DFT results

Q: What does rev-vdW-DF2 give for lanthanum lead iodide (La₂PbI₂) (space group R3̄m) (remark: doubtful: the gap is so narrow that the bands may be inverted)?
A: The effective mass of electrons is 0.33 mₑ.